Simulation summary

Calculations on MoTaSnSe6 [P3m1] with rVV10 yield a softest optical mode frequency at q = 0 (negative if unstable) of 20.16 cm⁻¹.
Calculations on Cd5MgS4Se2 [Cm, monoclinic] with DFT (PBEsol) yield a formation energy from the elements of -0.7 eV per atom.
With PET-OMat-S (machine-learned potential), we obtain for NiSbSe [Pmn21, orthorhombic] a bulk modulus K of 88 GPa.
Calculations on PdAl2 [Fm-3m] (+3.6% biaxial strain in the (001) plane) with DFT (PBEsol) yield a density of states within about 0.2 eV of the Fermi energy of 0.393 states/eV per atom, an average electron speed at the Fermi level of 10.24 10⁵ m/s, a total energy per atom referenced to zero strain of 19.41 meV/atom and an avg. in-plane stress (+ = tension) of 4.942 GPa.
With r²SCAN+D3(BJ), we obtain for Cl2Se2Th [C2/m, monoclinic] (under biaxial strain of +3% in the (001) plane) a maximum first-shell bond length around chlorine of 2.853 Å and a lattice strain perpendicular to the (001) planes of -2.292 %.
Calculations on Sc2Se2Te [Immm] (+1% biaxial strain in the (100) plane) with evGW@r²SCAN yield a calculated energy band gap of 2.2 eV.
With HSE12, we obtain for CsAgHfF6 [P312] a softest optical mode frequency at q = 0 (negative if unstable) of 34.38 cm⁻¹.
With DFT (r2SCAN), we obtain for Ag3Al2La [Cmmm, orthorhombic] a formation energy from the elements of -0.4 eV per atom.
With DFT (PBEsol), we obtain for CsLiNaP [R3m, rhombohedral] a shear modulus (VRH average) of 6.91 GPa, an E_VRH of 18.00 GPa, a c11 of 42.06 GPa, a c12 of 8.91 GPa, a c13 of 6.56 GPa and a c33 of 19.16 GPa.
With WC, we obtain for BiO8V2Y [I-4m2, tetragonal] (remark: doubtful: it includes the strain energy of another functional's geometry) an enthalpy of mixing ΔH_mix from the I41/amd end members YVO4 and BiVO4 of 7.246 meV/atom.
With DFT (PBEsol), we obtain for Ta2WIr [Fm-3m] (remark: without LO-TO splitting) a highest-frequency Γ mode without LO–TO splitting of 185 cm⁻¹.
With hybrid DFT (HSE06), we obtain for Ir2AlSi [Fm-3m] a calculated energy band gap of 0.0 eV.
With hybrid DFT (HSE06), we obtain for C11b AlCr2 (+2% uniaxial deformation along [100], cell otherwise fixed) a softest optical mode frequency at q = 0 (negative if unstable) of 240.5 cm⁻¹.
Calculations on Ir3In [Pm-3m] with hybrid DFT (HSE06) yield a Voigt-Reuss-Hill Poisson ratio ν_VRH of 0.354, a polycrystalline longitudinal sound velocity of 4.611 km s⁻¹, a S-wave velocity of the polycrystalline material of 2.189 km s⁻¹ and a Debye temperature derived from elastic moduli of 295.5 K.
With HISS, we obtain for Ni3YZn2 [P6/mmm, hexagonal] (constrained to the YNi3Cu2 lattice) a calculated energy band gap of 0.0 eV.
Calculations on ClGeI [Pnma, orthorhombic] with evGW0@PBEsol yield a calculated direct gap Eg,dir of 3.682 eV.
Calculations on ordered K0.5Na0.5AgTe [P-3m1, trigonal] with hybrid DFT (HSE06) yield a calculated energy band gap of 1.3 eV.
Calculations on CdCoMg2Zn2 [C2/m, monoclinic] with hybrid DFT (HSE06) (remark: without LO-TO splitting) yield a highest-frequency Γ mode without LO–TO splitting of 265 cm⁻¹.
Calculations on Ca2PdSn [P4/mmm] with PET-OMAD-S (machine-learned potential) yield a shear modulus (VRH average) of 25.02 GPa, an E_VRH of 63.80 GPa, a c11 of 74.65 GPa, a c12 of 23.73 GPa, a c13 of 38.27 GPa and a c33 of 79.05 GPa.
With PBEsol+DMFT, we obtain for YRhAuAg [Pmmm] a largest paramagnetic-state d-shell local moment at long times of 0.021 μB, a largest instantaneous d-electron local moment of 1.139 μB and a m*/m_band of 1.021.
Calculations on BaCrO6SrTa [F-43m, cubic] (pressure: 4 GPa) with mTASK (remark: not the ground state) yield a highest spin magnetic moment among all atomic sites of 3.007 μB.
With DFT (r2SCAN), we obtain for Cu3InC [Pm-3m] (remark: doubtful; without LO-TO splitting) a highest-frequency Γ mode without LO–TO splitting of 538 cm⁻¹.
With r²SCAN+rVV10, we obtain for KBa2SbO5 [Immm] (remark: doubtful) an orientationally averaged effective hole mass (harmonic average) of 3.491 m_e.
With DFT (PBEsol), we obtain for KO6ScZr2 [Imm2, orthorhombic] an orientationally averaged effective hole mass (harmonic average) of 1.221 m_e.
Calculations on Fe3Hf2Ru3Si3Zr [Imm2, orthorhombic] with DFT (PBEsol) yield a formation energy from the elements of -0.6 eV per atom.
With HSE12, we obtain for CInOY [R-3m, rhombohedral] a bulk modulus K of 143 GPa.
Calculations on As2SnZn [R3m, rhombohedral] with DFT (LDA) yield a formation energy from the elements of -0.1 eV per atom. Measurements on As2SnZn (I-42d) find a formation enthalpy of -58.6 kJ/mol.
With hybrid DFT (HSE06), we obtain for Cs3TeO4Cl [P-43m] a formation energy from the elements of -1.5 eV per atom.
With DFT (PBEsol), we obtain for ordered Mg0.2Zn0.8S0.8Se0.2 [R3m, rhombohedral] (under biaxial strain of +2% in the (0001) plane) a softest optical mode frequency at q = 0 (negative if unstable) of 41.96 cm⁻¹, a mean electronic dielectric constant ε∞ of 5.912, an orientationally averaged refractive index in the long-wavelength limit of 2.432 and a refractive index difference ne − no of -0.054.
With MACE-MPA-0+D3(BJ) (machine-learned potential), we obtain for GeLaNO2 [Imma, orthorhombic] a bulk modulus K of 164 GPa.
With DFT (r2SCAN), we obtain for CaGeIn [P3m1, trigonal] a basal-plane ρλ of 25.03 10⁻¹⁶ Ω m² and a product of resistivity and electron mean free path along the c direction of 16.37 10⁻¹⁶ Ω m².
Calculations on O4PbSr3 [Amm2, orthorhombic] with r²SCAN+rVV10 yield an orientationally averaged effective hole mass (harmonic average) of 0.309 m_e and a frequency of the highest optical mode at Γ in the computed cell of 292.4 cm⁻¹.